DFT results

* Nb4Ir4Ga2BiSb in I-4: r2SCAN meta-GGA hole mass (harmonic mean over directions) 0.459 m_e
* GeSi3C3Sn in Cm, no. 8: HSE06 hybrid DFT hole mass (harmonic mean over directions) 0.316 m_e
* MgHgZn3Se5 in R3m, no. 160: DFT (PBEsol) hole mass (harmonic mean over directions) 0.175 m_e, shear modulus (Hill average) 21.08 GPa, Young's modulus (Hill average) 56.31 GPa, elastic constant C11 89.00 GPa, elastic constant C12 40.97 GPa
* Ti4Pt4PbSi3 in I-42m: DFT (PBEsol) hole mass (harmonic mean over directions) 0.716 m_e, shear modulus (Hill average) 67.33 GPa, Young's modulus (Hill average) 178.0 GPa, elastic constant C11 229.7 GPa, elastic constant C12 133.1 GPa
* CsRbNa2ZrTiO6 in Amm2: r2SCAN meta-GGA (remark: doubtful) hole mass (harmonic mean over directions) 1.648 m_e
* Ga4AlAs5 in I-4: DFT (PBEsol) hole mass (harmonic mean over directions) 0.106 m_e, shear modulus (Hill average) 42.38 GPa, Young's modulus (Hill average) 105.8 GPa, Poisson's ratio (Hill average) 0.248, Vickers hardness (empirical estimate) 6.399 GPa
* ScSb2O4Cl in P4/mmm: LDA (VWN) hole mass (harmonic mean over directions) 0.743 m_e
* LiCuGa2Se3S in P1: r²SCAN+rVV10 hole mass (harmonic mean over directions) 0.516 m_e, energy of mixing from LiCuGa2Se4 and LiCuGa2S4 in the I-4 structure 3.035 meV/atom
* Ca2SnP2 in Cmc21, no. 36: DFT (PBEsol) hole mass (harmonic mean over directions) 0.559 m_e, highest zone-centre vibration of the computed cell 311.2 cm⁻¹
* Li2TeBr4I2 in I4/m: DFT (PBEsol) hole mass (harmonic mean over directions) 0.090 m_e
* Zn2Sb2O7 in C2/m, no. 12: r2SCAN meta-GGA hole mass (harmonic mean over directions) 2.735 m_e, shear modulus (Hill average) 25.94 GPa, Young's modulus (Hill average) 70.14 GPa, Poisson's ratio (Hill average) 0.352, longitudinal speed of sound in a polycrystal 4.687 km/s
* cubic perovskite barium metasilicate in Pm-3m, no. 221: SCAN (remark: doubtful) hole mass (harmonic mean over directions) 0.944 m_e
* Rb2Ag2ThO4 in C2/m, no. 12: r²SCAN+D4 hole mass (harmonic mean over directions) 1.833 m_e
* SiBiTe3 in P-31m, no. 162: r²SCAN+D3(BJ) hole mass (harmonic mean over directions) 0.667 m_e
* MgSbAs in Pna21, no. 33: WC hole mass (harmonic mean over directions) 0.454 m_e, energy of mixing from MgSb2 and MgAs2 in the Pna21 structure 3.047 meV/atom
* YScF6 in Fm-3m: mBEEF (remark: doubtful) hole mass (harmonic mean over directions) 4.209 m_e
* BaZn2MgSi2O8 in P-3, no. 147: BLYP (remark: doubtful) hole mass (harmonic mean over directions) 4.068 m_e
* CdSnCl6 in R-3, no. 148: TM (remark: doubtful) hole mass (harmonic mean over directions) 2.862 m_e
* Ac2Lu2TeS5 in Amm2, no. 38: r2SCAN meta-GGA hole mass (harmonic mean over directions) 0.632 m_e, energy of mixing from AcLuS3 and AcLuTe3 in the Cmcm structure 60.82 meV/atom
* AlAsO4 (aluminum orthoarsenate) in F-43m, no. 216: PBEsol+U (remark: doubtful) hole mass (harmonic mean over directions) 1.768 m_e
* Ga3BP4 in P-4m2: MS0 hole mass (harmonic mean over directions) 0.267 m_e
* Sr2AgAs in Fm-3m: HLE16 hole mass (harmonic mean over directions) 0.162 m_e
* InGa5Se6 in Cm, no. 8: r²SCAN+D3(BJ) hole mass (harmonic mean over directions) 0.507 m_e, highest zone-centre vibration of the computed cell 309.2 cm⁻¹, energy of mixing from GaSe and InSe in the C2/m structure 0.055 meV/atom
* Cs2CaCdP2 in P-4m2: N12 (remark: doubtful) hole mass (harmonic mean over directions) 1.004 m_e